DFT results

optB88-vdW//rev-vdW-DF2 run on Ta(CH3O)2* + H* → Ta(CH3O)* + CH3OH* on Al-terminated Al3Ta(110) (remark: the same calculation in rev-vdW-DF2 missed its lab check; the saddle is only one stage's, and another may be higher; DFT didn't follow the whole path) finished: activation barrier from the separately adsorbed reactants = 1.53 eV
transition-state theory with Eckart tunneling on r2SCAN-D4//ωB97X-D3(BJ) run on gas-phase silylation TiCpCl3 + SiH4 → Ti(SiH3)CpCl2 + HCl (remark: not checked against measurements) finished: log10 of the rate constant in cm³ molecule⁻¹ s⁻¹ (100 °C, high-pressure limit) = -40.2, log10 of the rate constant in cm³ molecule⁻¹ s⁻¹ (200 °C, high-pressure limit) = -34.6, log10 of the rate constant in cm³ molecule⁻¹ s⁻¹ (300 °C, high-pressure limit) = -30.9, log10 of the rate constant in cm³ molecule⁻¹ s⁻¹ (400 °C, high-pressure limit) = -28.3
optB88-vdW on rev-vdW-DF2 geometries run on bare W(110), ordered monolayer of the carboxylic acid C13H10O2 (R-COOH → RCOO* + ½ H2, R = biphenyl-4-yl), 3.54 molecules per nm², 1 per cell (remark: this kind of calculation missed its lab check; such changes were mostly too negative; noisy by about 0.05 eV; a carboxylate has bent over, and binds through its carbon too) finished: change in work function on coating = -0.96 eV
scalar-relativistic r2SCAN run on isolated neutral Ne–Cs atom pair, lowest-energy electronic solution found finished: highest occupied orbital energy (1.2 Å apart) = -2.31 eV, highest occupied orbital energy (1.3 Å apart) = -2.31 eV, highest occupied orbital energy (1.4 Å apart) = -2.30 eV, highest occupied orbital energy (1.5 Å apart) = -2.28 eV, highest occupied orbital energy (1.6 Å apart) = -2.26 eV, highest occupied orbital energy (1.8 Å apart) = -2.22 eV
transition-state theory on HSE06-D3(BJ)//r2SCAN+rVV10 run on amorphous Al2O3 surface bearing 7.2 OH groups per nm², reaction [C6H6N]* + HfCl4 → Cl* + [C6H6N]HfCl3 at a full inhibitor layer of aniline (bound by aniline + OH* → C6H6N* + H2O; 4.5 per nm²), 1.11 nm² supercell, gas pressure 10 Pa (remark: not checked against measurements; from a constrained structure, not a true saddle; one patch of a glass that a learned potential made; the constraint may raise the top; the slab has a lower form; the true top may be higher; with estimated vibrations) finished: log10 of the net rate per site in s⁻¹, ignoring competing reactions (150 °C) = -21.7, log10 of the net rate per site in s⁻¹, ignoring competing reactions (250 °C) = -17.6, log10 of the net rate per site in s⁻¹, ignoring competing reactions (350 °C) = -14.7
r2SCAN + a wind-force scattering model run on Al3Y (P63/mmc), jump of one host Y atom into a neighboring Y vacancy, 4.29 Å jump with fractional vector 0.33, 0.67, 0.5 (remark: this method missed its lab check; may depend on the cell's size; its sign is often wrong in transition metals) finished: electron-wind coefficient K, the wind's effective charge times the resistivity (negative if pushed along the electron flow) (current along the jump) = -259 μΩ cm, electron-wind coefficient K, the wind's effective charge times the resistivity (negative if pushed along the electron flow) (current along c) = -252 μΩ cm, electron-wind coefficient K, the wind's effective charge times the resistivity (negative if pushed along the electron flow) (current across c) = -262 μΩ cm
HSE06 run on wurtzite GaN (P63mc), Ta_Ga, lowest formation energy configuration for each q (remark: not checked against measurements) finished: lowest principal value of the elastic dipole (positive if it expands the crystal) (charge +2, Fermi level at the valence band top) = 3.1 eV, middle principal value of the elastic dipole (positive if it expands the crystal) (charge +2, Fermi level at the valence band top) = 11.0 eV, highest principal value of the elastic dipole (positive if it expands the crystal) (charge +2, Fermi level at the valence band top) = 11.0 eV
ωB97M-V//r2SCAN+rVV10 run on amorphous-phase HfF4, reaction Hf(CO)* + 4 F* → Hf vacancy + HfF4(CO)(g) at a top Hf atom (originally bonded to 6 F), lateral cell area of 1.39 nm² (remark: not checked against measurements; one site of one small amorphous model) finished: desorption energy of the etch product = 3.22 eV
scalar-relativistic ωB97M-V run on isolated neutral Al–Ta atom pair, collision: head-on, energy: CM frame, electronic state: lowest found (remark: not checked against measurements) finished: distance of closest approach (at 300 eV) = 0.778 Å, distance of closest approach (at 1000 eV) = 0.550 Å, distance of closest approach (at 3000 eV) = 0.3816 Å
r2SCAN+rVV10 run on amorphous HfO2 with 6.7 OH per nm², C atom (bonded to H and 2 N; C-N 1.33 to 1.34 Å) of intact adsorbed 1,2,4-triazole, coverage 0.84 per nm² (remark: one small patch, and a learned potential made the glass) finished: bond length C-H = 1.08 Å, height above the adsorbate-free surface's top heavy atom = -0.6 Å
BEEF-vdW on rev-vdW-DF2 geometries run on bare rutile SnO2(110), ordered monolayer of the thiol C18H38S (R-SH → RS* + H*, R = octadecyl, H* on a surface anion), 4.66 molecules per square nanometre, with 2 in the computational cell (remark: not checked against measurements; sensitive to the slab's thickness; the slab's gap closes, so charge may pass between its sides) finished: reaction energy per molecule (from the uncoated surface and the gas, negative if favourable) = -1.82 eV
HSE06 on r2SCAN geometries run on amorphous In-Ga-Zn oxide (In:Ga:Zn = 1:3:2), O atom (bonded to 1 In and 2 Ga; 3.63 Å from the defect) at interstitial H (charge -1; as a hydroxyl; nearest metals Ga at 2.3 Å, Zn at 2.5 Å, Ga at 2.8 Å, Zn at 2.8 Å and Ga at 2.9 Å) (remark: such values missed their lab check; a learned potential made the glass; metals trap two of the electrons, and in HSE06 such forms are almost never as stable as charge +1; the sign means little, as η is near 1) finished: quadrupole coupling C_Q of ¹⁷O = -3.25 MHz
HSE06 on r2SCAN geometries run on amorphous InGaZnO4 of low density (5.53 g/cm³), Zn atom (bonded to 5 O; 2.37 Å from the defect) at interstitial H (charge +1; as a hydroxyl; nearest metals Zn at 2.3 Å, Zn at 2.4 Å, In at 2.5 Å, Ga at 2.7 Å and Ga at 3.4 Å) (remark: such values missed their lab check; a learned potential made the glass) finished: quadrupole coupling C_Q of ⁶⁷Zn = 14.1 MHz
HISS run on beta-Ga2O3, C_i, total magnetic moment 1 μB for q = +3 and 0 μB for q = +2, metastable configuration at q = +3 (remark: one charge is never the lowest (negative U); other motions may carry the capture; one vibration describes it poorly; such barriers missed their lab check, and real ones can be far lower) finished: Marcus capture barrier (electron capture at charge +3) = 0.28 eV
HISS run on 2H-MoS2 (P63/mmc), Vac_Mo, net magnetization 0 μB (q = 0), 1 μB (q = -1) (remark: the spin is unsure; may be a broken-symmetry spin state; such values missed their lab check) finished: relaxation energy (charge 0, from the geometry of charge -1) = 0.07 eV, Huang Rhys factor (charge 0, from the geometry of charge -1) = 2.9, effective phonon energy (charge 0, along the 0/-1 configuration coordinate) = 25 meV, relaxation energy (charge -1, from the geometry of charge 0) = 0.07 eV, Huang Rhys factor (charge -1, from the geometry of charge 0) = 2.7, effective phonon energy (charge -1, along the 0/-1 configuration coordinate) = 25 meV
transition-state theory on rev-vdW-DF2//r2SCAN+rVV10 run on bare ruthenium(0001), trimethylaluminium adsorbed on a full inhibitor layer of (dimethylamino)trimethylsilane (bound by SiMe3(NMe2) → SiC5H14N* + ½ H2; 1.9 per nm²), 1.57 nm² supercell, gas pressure 10 Pa (remark: not checked against measurements; the inhibitors move aside, over an unknown barrier; with estimated vibrations) finished: log10 of the equilibrium fractional coverage by the intact molecule, ignoring reactions (250 °C) = -7.9
RPBE//rev-vdW-DF2 run on Al(CH3CH(CH2)CH3)3(ad) + TiF4(ad) → Al(CH3CH(CH2)CH3)3F(ad) + TiF3(ad) on γ-TiAl(110) (Al-terminated) (remark: a lower path, on which other bonds change too, may exist; a much lower path may exist; further bonds break past the saddle) finished: activation barrier from the separately adsorbed reactants = 2.13 eV
LAK on r2SCAN geometries run on In-Zn-O in the amorphous phase (In:Zn at. ratio 2:1), O atom (bonded to 4 In; to 3 In without the defect; 3.81 Å from the defect) at an O vacancy (charge +2; the missing O was bonded to 4 In; nearest metals In at 2.0 Å, In at 2.1 Å, In at 2.3 Å, In at 2.6 Å and In at 3.4 Å) (remark: such values missed their lab check; a learned potential made the glass) finished: quadrupole coupling C_Q of ¹⁷O = 1.30 MHz
PBE0-D3(BJ)//ωB97X-D3(BJ) run on dissociative electron ionisation of an isolated GeCl2(PH3) molecule into GeCl(PH3)⁺, atomic chlorine and 2 outgoing electrons (remark: not checked against measurements) finished: thermochemical threshold energy at 0 K = 10.52 eV
PW6B95-D3(BJ)//ωB97X-D3(BJ) run on gas-phase abstraction reaction of TiBr4 with SiH3 to give TiBr3 and SiH3Br (remark: the same calculation in ωB97M-V missed its lab check on transition metals' reaction enthalpies) finished: reaction enthalpy at 298 K = -88.8 kJ/mol
r2SCAN-D4/SMD//B3LYP-D4 run on Si–N bond cleavage in Si(OH)3-NH2 (silicon nitride cluster model) via acid hydrolysis with aqueous H3O⁺, 6 additional explicit water molecules, 1 M etchant, associative pathway, not the lowest path found (remark: this method missed its lab check; ωB97M-V's Si-N barriers are far below those from measured etch rates) finished: Gibbs energy barrier at 25 °C (largest rise from the reactants or any minimum reached first) = 29.1 kJ/mol
PBEsol run on MoSi2 (I4/mmm), C11b structure, in tension along [111], other stresses relaxed (remark: not checked against measurements; in r2SCAN an instability sets in before the peak) finished: engineering tensile strain at the peak stress = 17.5 %
PBEsol run on wurtzite GaN with 12.5% Li and 25% Hf on the cation sublattice, stress-free, Ga30Hf12Li6N48 SQS supercell, one configuration, monodomain (remark: not checked against measurements) finished: elastic constant C11 = 244 GPa, elastic constant C12 = 116 GPa, elastic constant C13 = 103 GPa, elastic constant C33 = 150 GPa, elastic constant C44 = 72 GPa
one-shot HSE06 on r2SCAN+rVV10 orbitals and geometries run on a free-standing (010) film of 6 cation layers cut from polar orthorhombic (Pca21) ZrO2, polar axis c, with 1 × (O replaced by 2 F) on each face per 27 Å² cell (remark: this method missed its lab check; the k-mesh can miss a band edge) finished: ionisation energy (from the bulk band edge, mean of both faces) = 9.61 eV